Calculated properties

| Crystal | Symmetry | Theory | Volume [Å³ per atom] |
|---|---|---|---|
| TaSn₃TeS₅Se₂ | Pm, monoclinic | rev-vdW-DF2 | 24.9 |
| CaCd₂TeO₆ | R3, rhombohedral | DFT (PBEsol) | 13.2 |
| Ca₂AuO₂Br | R-3m, rhombohedral | r2SCAN meta-GGA | 19.8 |
| ordered CaPbTe₀.₅S₁.₅ | I4/mmm, tetragonal | MACE-MPA-0 (machine-learned potential) | 27.8 |
| Hf₄GaAsN₂ | P-6m2, hexagonal | PET-OMAD-S (machine-learned potential) | 15.1 |
| cobalt nickel telluride (CoNi₂Te₂) | Ibam, orthorhombic | DFT (PBEsol) | 15.7 |
| MnCo2Ni4 | Cm | DFT (PBEsol) | 10.4 |
| ordered CdSnP₀.₅Sb₁.₅ | C2, monoclinic | PET-OMAD-S (machine-learned potential) | 31.6 |
| HfSn2Se6 | R-3 | r²SCAN+D3(BJ) | 26.4 |
| Sc-Mn-Zn-Cd compound Sc₂Mn₃Zn₃Cd | Cm, monoclinic | r2SCAN meta-GGA | 15.0 |
| Pd-Pt-Sn compound Pd₇PtSn | Fmm2, orthorhombic | DFT (PBEsol) | 15.1 |
| Pd-Zn compound Pd₅Zn | C2/m, monoclinic | r2SCAN meta-GGA | 14.7 |